{"compound": "Al3Ga3As2Sb4", "space_group": "Pmm2, No. 25", "system": "point defect C_As, 1 in 8", "method": "r2SCAN", "remark": "doubtful", "substitution energy E_sub [eV]": 2.5}
{"compound": "Pb6S5Te", "space_group": "P2/m", "method": "r2SCAN", "length of lattice vector a [Å]": 7.432, "lattice constant b [Å]": 4.294, "unit-cell parameter c [Å]": 10.52}
{"compound": "Co4LaB", "space_group": "P6/mmm, No. 191", "system": "point defect Gd_La (18-fold site), 1 in 6", "method": "r2SCAN", "average DOS within approximately ±0.4 eV of the Fermi level [states/eV per atom]": 0.794, "near-EF spin polarization [%]": -54.73, "net spin magnetic moment per cell [μ_B]": 31.41, "highest spin moment of any atom [μ_B]": 6.802}
{"compound": "FeCrSi(110)", "space_group": "F-43m, No. 216", "system": "5.6 Å film", "method": "r2SCAN", "remark": "doubtful", "highest spin moment of any atom [μ_B]": 3.026}